Simulation summary

Crystal & Symmetry & System & Method & Remark & Result \\
\hline
Ge4Se3S & P-1 & Mo_Ge, an ordered alloy, on the 2i site with 1 S + 2 Se neighbours at a mean 2.53 Å & DD-RSH-CAM & - & distance from the Mo atom to its nearest neighbour, S (charge +1) 2.43 Å; displacement of the Mo atom from the lattice site (charge +1) 0.74 Å; distance from the Mo atom to its nearest neighbour, S (charge 0) 2.46 Å; displacement of the Mo atom from the lattice site (charge 0) 0.82 Å; distance from the Mo atom to its nearest neighbour, S (charge -1) 2.47 Å; displacement of the Mo atom from the lattice site (charge -1) 0.88 Å \\
clean NiSi(010) slab (Miller indices referred to the Pnma cell with b shortest) & - & C atom (bonded to 3 F, and to Si of the surface) of intact adsorbed CF3, coverage 0.89 per nm² & RPBE ΔSCF on r2SCAN+rVV10 geometries & its lab check passed, but had no case like this; the thin slab distorts; the surface is metastable, as it has a lower form; at best metastable, as a reacted form is lower & core-level C 1s binding energy (from the Fermi level, calibrated to one measured line) 290.00 eV \\
reaction chd* → cyclo[CH2CHCHCHCHCH]* + H* on Mo(110) precovered with 2.3 (EtCp) per nm² & - & 1.75 nm² cell, chd: 1,3-cyclohexadiene & optB88-vdW//rev-vdW-DF2 & the same calculation in rev-vdW-DF2 missed its lab check on clean surfaces' barriers & activation barrier from the adsorbed reactant 0.22 eV \\
an extra Ir atom in amorphous Ta3N5 & - & charge +2, mean over cells & r²SCAN & a learned potential made the glass & Bader charge of Ir (at the transition state of migration) 0.64 e; net spin moment (at the transition state of migration) 1 μB; distance from Ir to its nearest atom (at the transition state of migration) 1.99 Å; strain energy of the glass (at the transition state of migration) 2.66 eV \\
tetragonal SrTiO3 & I4/mcm & Tc_Ti, net spin 2 μB at charge +1 and 3 μB at charge 0 & r²SCAN & depends on the cell's size; may include a distortion of the host itself; such values missed their lab check & relaxation energy (charge +1, from the geometry of charge 0) 0.78 eV; Huang Rhys factor (charge +1, from the geometry of charge 0) 13; effective phonon energy (charge +1, along the +1/0 configuration coordinate) 48 meV; relaxation energy (charge 0, from the geometry of charge +1) 0.79 eV; Huang Rhys factor (charge 0, from the geometry of charge +1) 13; effective phonon energy (charge 0, along the +1/0 configuration coordinate) 50 meV \\
monoclinic ZrO2 & - & Si_Zr-Ca_Zr complex, charge -2, C1 symmetry, atom: the defect's Si, with 4 O as neighbours & r²SCAN & - & single-atom (Einstein) wavenumber (stiffest axis, with all other atoms held) 641 cm-1; single-atom (Einstein) wavenumber (middle axis, with all other atoms held) 614 cm-1; single-atom (Einstein) wavenumber (softest axis, with all other atoms held) 554 cm-1 \\
gaseous AlH(NMe2) & - & name: (dimethylamido)hydridoaluminium & binary-encounter-Bethe (BEB) theory on Hartree-Fock orbitals with an ωB97M-V threshold & this method missed its lab check & peak total electron-impact ionization cross section 11.5 Å² \\
atomic I adsorbed on Si-terminated tetragonal MoSi2(112) precovered with 2.4 (CH3)3CN per nm² & - & 1.65 nm² cell & optB88-vdW//rev-vdW-DF2 & the same calculation in rev-vdW-DF2 missed its lab check on clean surfaces; the clean surface's cell may differ in width & change in adsorption energy from the clean surface (positive if weaker) 0.16 eV \\
low-density non-crystalline InGaZnO4 (mass density 4.75 g/cm³) & - & O atom (bonded to 1 In, 1 Ga and 2 Zn; 3.07 Å from the defect) at an O vacancy holding one H (charge -1; as H on metal; the missing O was bonded to 3 In; nearest metals In at 1.7 Å, In at 1.7 Å, In at 2.2 Å, Zn at 3.1 Å and Zn at 3.3 Å) & HSE06 on r2SCAN geometries & such values missed their lab check; a learned potential made the glass; it may ionize in a larger cell; metals trap two of the electrons, and in HSE06 such forms are almost never as stable as charge +1; the sign means little, as η is near 1 & quadrupole coupling C_Q of ¹⁷O 3.61 MHz \\
GaAl3P4 & P-43m & I_P, an ordered alloy & r2SCAN with HSE06 band edges & such peaks were too low in GaN & emission peak if radiative (hole capture at charge 0) 1.44 eV \\
Al2SiO5 on (0001) GaN & - & N atom (bonded to 1 H at 1.01 Å and 3 Ga at 1.95 to 1.96 Å; bonded to the added H; 6.4 Å into the GaN from the interface at the N face (000-1) of GaN) at interstitial H (charge +1; 5.4 Å into the GaN from the interface at the N face (000-1) of GaN) in a stack & HSE06 & one small model of the interface & intrinsic-atomic-orbital (IAO) charge of N (ground state) -0.79 e \\
monoclinic HfO2 (-111) surface, originally unterminated, in which S replaces O at 5.3 per square nanometre & - & recoil ejection of HfS3 from the surface, kick along the outward normal to the group HfS3 as a whole with ligands that it shared with its neighbours, which has 3 Hf-O and 5 S-Hf bonds to the surface and whose Hf lies 1.44 Å below the highest atom, 1.31 nm² cell at 0 K, one trajectory after a recoil of 17.5 eV, the departing fragment being the kicked atoms with any ligands that hung on them, less any that have broken away & r2SCAN molecular dynamics & - & rise of the departing fragment (at 176.72 fs) 3.53 Å; rise of the departing fragment (at 194.71 fs) 4.18 Å; rise of the departing fragment (at 223.99 fs) 4.51 Å; rise of the departing fragment (at 271.9 fs) 5.02 Å \\
Ge–Si bond cleavage in GeH2(SiH3)-SiH3 (a cluster model of SiGe) by HF in aqueous solution & - & 6 further explicit waters, etchant at 1 mol/L, direct path with no adduct & ωB97M-V/SMD//B3LYP-D4 & this method missed its lab check & Gibbs energy of the reactant complex relative to the separated reactants (25 °C) 24.1 kJ/mol; Gibbs energy of the transition state relative to the separated reactants (Ge-F forms, Ge-Si breaks and H transfer, 25 °C) 169.4 kJ/mol; Gibbs energy of the product complex relative to the separated reactants (25 °C) 21.7 kJ/mol \\
diamond-cubic Ge & Fd-3m & V_Ge-In_Ge complex, at the measured lattice, charge 0, spin 1/2, about C2h symmetry, nucleus: Ge with 4 Ge at 2.45 to 2.48 Å, 4.16 Å from the atom with the most spin, mean of 2 alike & DD-PBE0 on HSE06 geometries & probably depends on the cell's size; sensitive to the k-mesh & net spin on the atom (in its Voronoi cell) 0.015 electrons \\
C-type Y2O3 & - & N_O-F_O complex, charge -1, spin 1/2, about C1 symmetry, nucleus: Y with 6 O at 2.24 to 2.38 Å, 3.82 Å from the atom with the most spin & PBEsol on HSE06 geometries & this charge is never the stable one & net spin on the atom (in its Voronoi cell) 0.128 electrons \\
ZnSnO3 (amorphous) & - & reaction Zn-O + NH3 → Zn-NH2 + H-O of one molecule with one Zn-O bond, at one 1.91 Å bond picked as typical, with the attacked Zn bonded to 4 O, and the leaving O to 2 Zn and 1 Sn at angles of 103° and 117° to the bond & rev-vdW-DF2 on r2SCAN+rVV10 geometries & barely checked against measurements; a learned potential made the glass; other bonds change too; probably about 0.2 eV too low, to judge by coupled cluster on molecules; the search is unsure in glasses with a metal; includes a lasting rearrangement of the glass & transition-state energy (relative to the free gas and the empty glass) 2.09 eV \\
a free-standing (100) film of 8 cation layers cut from tetragonal (P42/nmc) Hf0.5Zr0.5O2 & - & indexed on a 3.6 × 3.6 × 5.2 Å cell, Hf and Zr in alternate planes, with 1 × (O added as a peroxide) on each face per 37 Å² cell & r2SCAN+rVV10 & not checked against measurements; it may have no barrier to the lower form; only metastable & change from the bulk in the spacing between cation layers 1 and 2 (counted from the face with the higher vacuum level) -18.4 %; change from the bulk in the spacing between cation layers 2 and 3 (counted from the face with the higher vacuum level) 10.7 %; change from the bulk in the spacing between cation layers 3 and 4 (counted from the face with the higher vacuum level) -3.9 %; change from the bulk in the spacing between cation layers 4 and 5 (counted from the face with the higher vacuum level) 3.5 %; change from the bulk in the spacing between cation layers 5 and 6 (counted from the face with the higher vacuum level) -4.1 %; change from the bulk in the spacing between cation layers 6 and 7 (counted from the face with the higher vacuum level) 11.3 % \\
amorphous In-Ga mixed oxide with a molar In-to-Ga ratio of 1:5 & - & O atom (bonded to 1 In and 2 Ga; 2.26 Å from the defect) at an O vacancy holding one H (charge +1; as H on metal; the missing O was bonded to 3 Ga; nearest metals Ga at 1.5 Å, Ga at 1.9 Å, Ga at 3.4 Å, Ga at 3.6 Å and Ga at 3.6 Å) & LAK on r2SCAN geometries & such values missed their lab check; a learned potential made the glass; includes a lasting rearrangement of the glass & quadrupole coupling C_Q of ¹⁷O 5.61 MHz \\
cyclo[CH2CH2CH2CH2CH2CH2CH2CH2] adsorbed on Pt(111) & - & - & optB88-vdW//rev-vdW-DF2 & the same calculation in rev-vdW-DF2 missed its lab check on binding energies & harmonic free energy of adsorption at 10 Pa (200 °C) 0.21 eV; harmonic free energy of adsorption at 10 Pa (300 °C) 0.47 eV; harmonic free energy of adsorption at 10 Pa (400 °C) 0.72 eV \\
gaseous Sb(vinyl)3 & - & name: trivinylantimony & binary-encounter-Bethe (BEB) theory on G0W0 levels//ωB97X-D3(BJ) & this method missed its lab check & peak total electron-impact ionization cross section 20.9 Å² \\
an extra Ni atom in amorphous HfAl2O5 & - & Fermi level at mid-gap & HSE06 on r2SCAN geometries & not checked against measurements; a learned potential made the glass & most stable charge state 2 e \\
N vacancy with added H near the interface of Si3N4 on the polar faces of GaN & - & 6.0 Å into the GaN from interface 2, the N face, (000-1), of GaN against Si3N4 & HISS & one site in one model; not checked against measurements & binding energy (positive if bound) relative to a free H atom (charge +1 before and after) 1.24 eV; binding energy (positive if bound) relative to a free H atom (charge 0 before and after) 2.42 eV; binding energy (positive if bound) relative to a free H atom (charge -1 before and after) 1.86 eV; binding energy (positive if bound) relative to a free H atom (Fermi level at the CBM of GaN) 2.06 eV \\
conversion of adsorbed MoOCl4 and adsorbed SiCl3 into adsorbed MoOCl3 and adsorbed SiCl4 on Si-terminated Mo5Si3(110) & - & - & rev-vdW-DF2 & this method missed its lab check; the barrier may be too low, as DFT didn't follow the whole path; a much lower path may exist & activation barrier from the separately adsorbed reactants 1.26 eV \\
wurtzite ZnO & - & N_O-In_Zn complex, charge 0, C3v symmetry & RPBE at r2SCAN's lattice & - & mean distance from N to 3 Zn neighbours (for the defect's N) 1.926 Å \\